Relaxed structures from a DFT study of a free-standing (100) film of 6 cation layers cut from β (C2/m) Ga2O3; indexed on a 12.2 × 3.0 × 5.8 Å cell, 2×1 cell, bare, doped with 1 Al for Ga per 35 Å² cell

They can include metastable forms, forms that only their symmetry keeps from distorting, and reference structures, such as a clean host or a free molecule. Many lattices were held, and may come from another functional. Learned potentials proposed many of the starting structures, and made any amorphous part.

A film (1 Al, 23 Ga and 36 O atoms), relaxed in r2SCAN+rVV10:
60
Lattice="6.0842 0 0 0 5.8131 0 0 0 29.9" pbc="T T F"
O 1.531 1.612 6.998
O 4.574 1.612 6.998
O 1.532 4.121 7.015
O 4.574 4.121 7.015
Ga 0.01 2.864 7.27
Ga 3.052 2.864 7.27
Ga 1.532 5.778 7.878
Ga 4.574 5.778 7.878
O 0.011 5.79 8.943
O 3.053 5.79 8.943
O 0.01 2.848 9.165
O 3.052 2.848 9.165
Ga 1.531 2.886 10.189
Ga 4.573 2.886 10.189
Ga 0.009 5.708 10.894
Ga 3.052 5.708 10.894
O 1.531 4.504 11.037
O 4.573 4.504 11.036
O 1.53 1.263 11.091
O 4.572 1.263 11.091
O 0.007 0.108 12.924
O 3.05 0.108 12.924
O 0.006 2.706 12.981
O 3.048 2.706 12.981
Ga 1.527 1.482 13.099
Ga 4.569 1.482 13.099
Ga 0.006 4.314 13.869
Ga 3.048 4.314 13.87
O 1.527 4.35 14.909
O 4.569 4.349 14.91
O 1.526 1.382 15.028
O 4.568 1.382 15.029
Ga 0.005 1.418 16.07
Ga 3.047 1.418 16.07
Ga 1.526 4.257 16.837
Ga 4.568 4.253 16.837
O 0.007 3.026 16.962
O 3.045 3.026 16.962
O 0.007 5.621 17.012
O 3.045 5.621 17.012
O 1.526 4.47 18.849
O 4.568 4.466 18.839
O 1.525 1.206 18.909
O 4.567 1.217 18.882
Ga 0 0.013 19.054
Ga 3.05 0.013 19.054
Ga 1.525 2.836 19.722
Ga 4.567 2.835 19.723
O 0.005 2.877 20.738
O 3.045 2.877 20.738
O 3.095 5.749 21.016
O 6.04 5.749 21.016
Ga 1.526 5.759 22.032
Al 4.568 5.758 22.018
Ga 3.056 2.859 22.628
Ga 6.079 2.859 22.628
O 4.567 1.56 22.832
O 4.567 4.151 22.849
O 1.525 1.606 22.886
O 1.525 4.107 22.902

A film (1 Al, 23 Ga and 36 O atoms), relaxed in r2SCAN+rVV10:
60
Lattice="6.0842 0 0 0 5.8131 0 0 0 29.9" pbc="T T F"
O 1.516 1.636 7.001
O 4.558 1.636 7.001
O 1.516 4.146 7.019
O 4.558 4.146 7.019
Ga 3.037 2.889 7.271
Ga 6.08 2.889 7.271
Ga 1.516 5.802 7.883
Ga 4.559 5.802 7.883
O 3.038 5.811 8.949
O 6.08 5.811 8.949
O 3.038 2.865 9.167
O 6.08 2.865 9.167
Ga 1.517 2.897 10.19
Ga 4.559 2.897 10.19
Ga 3.038 5.717 10.899
Ga 6.08 5.717 10.899
O 1.517 4.515 11.039
O 4.559 4.515 11.039
O 1.517 1.275 11.095
O 4.559 1.275 11.095
O 3.039 0.117 12.927
O 6.081 0.116 12.927
O 3.039 2.715 12.989
O 6.081 2.715 12.988
Ga 1.518 1.492 13.102
Ga 4.56 1.492 13.102
Ga 3.039 4.324 13.877
Ga 6.081 4.323 13.877
O 1.518 4.357 14.918
O 4.56 4.357 14.918
O 1.518 1.382 15.031
O 4.561 1.382 15.031
Ga 3.04 1.418 16.071
Ga 6.082 1.415 16.074
Ga 1.517 4.249 16.847
Ga 4.562 4.249 16.847
O 3.039 3.026 16.962
O 6.082 3.025 16.958
O 3.039 5.623 17.019
O 6.081 5.623 17.024
O 1.517 1.225 18.909
O 4.561 1.225 18.909
O 1.518 4.462 18.854
O 4.56 4.461 18.854
Ga 3.039 0.021 19.041
Ga 6.081 0.02 19.058
Ga 1.524 2.841 19.759
Ga 4.554 2.84 19.76
O 3.038 2.868 20.801
O 6.081 2.875 20.771
O 3.037 5.739 20.977
O 6.079 5.744 21.014
Ga 1.53 5.753 22.062
Ga 4.544 5.753 22.063
Al 3.038 2.852 22.61
Ga 6.08 2.853 22.658
O 1.572 1.623 22.882
O 4.503 1.623 22.882
O 1.572 4.077 22.898
O 4.503 4.076 22.899

A film (1 Al, 23 Ga and 36 O atoms), relaxed in r2SCAN+rVV10:
60
Lattice="6.0842 0 0 0 5.8131 0 0 0 29.9" pbc="T T F"
O 1.523 1.631 7.013
O 4.565 1.631 7.013
O 1.523 4.142 7.03
O 4.565 4.142 7.031
Ga 0.002 2.885 7.282
Ga 3.044 2.884 7.282
Ga 1.522 5.797 7.896
Ga 4.565 5.797 7.896
O 0.002 5.807 8.962
O 3.044 5.807 8.961
O 0.001 2.863 9.178
O 3.044 2.862 9.178
Ga 1.522 2.896 10.201
Ga 4.565 2.896 10.201
Ga 0.001 5.716 10.912
Ga 3.043 5.716 10.912
O 1.522 1.275 11.107
O 4.564 1.275 11.107
O 1.522 4.513 11.051
O 4.564 4.513 11.051
O 0.001 0.116 12.939
O 3.043 0.118 12.937
O 0 2.715 12.998
O 3.042 2.715 13.001
Ga 1.521 1.493 13.113
Ga 4.564 1.493 13.113
Ga 0 4.323 13.888
Ga 3.042 4.326 13.886
O 1.522 4.36 14.928
O 4.562 4.36 14.928
O 1.52 1.384 15.042
O 4.564 1.384 15.042
Ga 0 1.415 16.09
Ga 3.042 1.428 16.079
Ga 1.517 4.259 16.856
Ga 4.567 4.259 16.855
O 0 3.033 16.954
O 3.042 3.028 16.989
O 3.042 5.628 17.023
O -0.001 5.638 17.059
O 1.471 4.484 18.846
O 4.611 4.484 18.846
O 1.465 1.19 18.9
O 4.618 1.19 18.9
Ga 3.041 0.041 19.031
Al 6.083 0.003 19.02
Ga 1.507 2.833 19.706
Ga 4.575 2.832 19.706
O 3.041 2.86 20.712
O 6.083 2.873 20.745
O 6.083 5.738 20.904
O 3.041 5.736 20.957
Ga 1.507 5.748 21.999
Ga 4.575 5.748 21.999
Ga 3.041 2.849 22.612
Ga 6.083 2.849 22.629
O 1.518 1.589 22.87
O 4.564 1.589 22.87
O 1.519 4.103 22.887
O 4.563 4.103 22.887

A film (1 Al, 23 Ga and 36 O atoms), relaxed in r2SCAN+rVV10:
60
Lattice="6.0842 0 0 0 5.8131 0 0 0 29.9" pbc="T T F"
O 1.522 1.636 6.995
O 4.564 1.636 6.995
O 1.522 4.145 7.012
O 4.564 4.145 7.012
Ga 0.001 2.888 7.267
Ga 3.043 2.888 7.267
Ga 1.522 5.801 7.875
Ga 4.564 5.801 7.875
O 0.001 5.811 8.94
O 3.043 5.811 8.94
O 0.001 2.866 9.162
O 3.043 2.866 9.162
Ga 1.522 2.9 10.185
Ga 4.564 2.9 10.185
Ga 0.001 5.719 10.891
Ga 3.043 5.719 10.891
O 1.522 4.517 11.032
O 4.564 4.518 11.032
O 1.522 1.277 11.088
O 4.565 1.278 11.089
O 0.002 0.119 12.92
O 3.044 0.119 12.92
O 0.002 2.719 12.982
O 3.043 2.719 12.982
Ga 1.522 1.494 13.094
Ga 4.565 1.495 13.094
Ga 0.001 4.327 13.872
Ga 3.044 4.327 13.872
O 1.523 4.366 14.914
O 4.565 4.362 14.912
O 1.523 1.385 15.023
O 4.565 1.389 15.021
Ga 0.001 1.426 16.061
Ga 3.044 1.426 16.061
Ga 1.523 4.258 16.843
Ga 4.565 4.254 16.845
O 0.004 3.034 16.947
O 3.042 3.034 16.948
O 3.054 5.635 17.016
O 6.076 5.635 17.016
O 1.523 4.48 18.836
O 1.523 1.235 18.894
O 4.566 1.276 18.934
O 4.565 4.428 18.856
Ga 3.056 0.042 19.029
Ga 6.075 0.042 19.029
Ga 1.523 2.857 19.736
Al 4.565 2.856 19.723
O 3.099 2.883 20.699
O 6.032 2.883 20.699
O 3.048 5.748 20.969
O 6.083 5.748 20.969
Ga 1.523 5.762 22.017
Ga 4.565 5.762 22.034
Ga 3.05 2.862 22.604
Ga 6.08 2.863 22.604
O 1.523 1.614 22.854
O 4.565 1.607 22.887
O 1.523 4.106 22.872
O 4.565 4.113 22.905

A film (1 Al, 23 Ga and 36 O atoms), relaxed in r2SCAN+rVV10:
60
Lattice="6.0842 0 0 0 5.8131 0 0 0 29.9" pbc="T T F"
O 1.477 1.653 7.018
O 4.519 1.656 7.016
O 1.477 4.164 7.033
O 4.519 4.165 7.038
Ga 2.997 2.907 7.288
Ga 6.041 2.907 7.288
Ga 1.477 0.005 7.9
Ga 4.519 0.009 7.899
O 2.999 0.019 8.965
O 6.04 0.019 8.965
O 2.998 2.885 9.184
O 6.045 2.885 9.184
Ga 1.479 2.912 10.217
Ga 4.521 2.926 10.201
Ga 2.999 5.745 10.913
Ga 6.049 5.745 10.913
O 1.482 4.54 11.038
O 1.486 1.307 11.14
O 4.528 1.296 11.098
O 4.524 4.534 11.074
O 0.017 0.154 12.922
O 2.962 0.153 12.922
O 0.027 2.695 12.977
O 2.958 2.695 12.977
Al 1.491 1.487 13.078
Ga 4.534 1.523 13.085
Ga 3.003 4.329 13.825
Ga 6.072 4.329 13.826
O 4.537 4.356 14.847
O 1.496 1.398 14.938
O 1.495 4.373 14.881
O 4.538 1.389 14.99
Ga 3.004 1.424 16.008
Ga 6.073 1.425 16.008
Ga 1.501 4.255 16.796
Ga 4.543 4.255 16.78
O 3.02 3.03 16.901
O 6.064 3.031 16.901
O 3.022 5.633 16.959
O 6.066 5.633 16.959
O 1.508 1.233 18.845
O 4.551 1.233 18.848
O 1.506 4.472 18.795
O 4.548 4.472 18.787
Ga 3.031 0.032 18.985
Ga 6.07 0.032 18.985
Ga 1.51 2.849 19.698
Ga 4.552 2.851 19.694
O 3.032 2.881 20.719
O 6.072 2.881 20.719
O 3.033 5.749 20.935
O 6.075 5.749 20.935
Ga 1.512 5.758 22
Ga 4.554 5.759 22.001
Ga 3.034 2.859 22.615
Ga 6.076 2.859 22.615
O 1.512 1.601 22.865
O 4.554 1.601 22.867
O 1.513 4.111 22.883
O 4.555 4.112 22.884

A film (1 Al, 23 Ga and 36 O atoms), relaxed in r2SCAN+rVV10:
60
Lattice="6.0842 0 0 0 5.8131 0 0 0 29.9" pbc="T T F"
O 1.52 1.666 7.006
O 4.562 1.666 7.006
O 1.519 4.177 7.025
O 4.562 4.177 7.025
Ga 3.041 2.919 7.274
Ga 6.083 2.918 7.274
Ga 1.52 0.02 7.891
Ga 4.561 0.02 7.891
O 3.04 0.032 8.956
O 6.082 0.034 8.958
O 3.039 2.901 9.168
O 6.081 2.895 9.17
Ga 1.518 2.936 10.19
Ga 4.559 2.936 10.19
Ga 3.039 5.753 10.911
Ga 6.081 5.758 10.909
O 1.516 4.552 11.038
O 4.562 4.552 11.039
O 1.528 1.318 11.103
O 4.548 1.318 11.102
O 3.037 0.112 12.945
O 6.079 0.163 12.921
O 3.037 2.795 13.031
O 6.078 2.755 12.983
Ga 1.526 1.543 13.096
Ga 4.547 1.542 13.096
Al 3.036 4.368 13.853
Ga 6.078 4.368 13.867
O 1.569 4.395 14.846
O 4.503 4.395 14.846
O 1.517 1.418 15.014
O 4.556 1.419 15.014
Ga 3.037 1.464 16.049
Ga 6.079 1.46 16.042
Ga 1.52 4.297 16.786
Ga 4.552 4.297 16.785
O 3.036 3.071 16.933
O 6.078 3.083 16.895
O 3.036 5.662 16.981
O 6.078 5.657 16.965
O 1.511 4.503 18.804
O 4.56 4.503 18.803
O 1.512 1.262 18.852
O 4.56 1.262 18.852
Ga 3.036 0.056 19.001
Ga 6.078 0.051 19.001
Ga 1.514 2.879 19.703
Ga 4.557 2.879 19.703
O 3.035 2.911 20.727
O 6.077 2.912 20.729
O 3.036 5.783 20.949
O 6.078 5.783 20.95
Ga 1.515 5.795 22.014
Ga 4.557 5.795 22.014
Ga 3.036 2.895 22.624
Ga 6.078 2.896 22.624
O 1.515 1.638 22.878
O 4.556 1.638 22.878
O 1.515 4.147 22.894
O 4.557 4.147 22.894
